1. La3YN4 in Pm-3m: PET-OMat-S (machine-learned potential) (remark: doubtful: the cell and its end members may not have kept one structure) enthalpy of mixing ΔH_mix from the Fm-3m end members LaN and YN 56.23 meV atom⁻¹
2. In2Ga3N5 in C2: PBEsol ρ 6.565 g/cm3, average nearest-neighbor distance ⟨dNN⟩ 1.991 Å, unit-cell edge length a 10.41 Å, b-axis lattice constant 4.699 Å, unit-cell parameter c 7.375 Å, conventional-cell β 134.5 degrees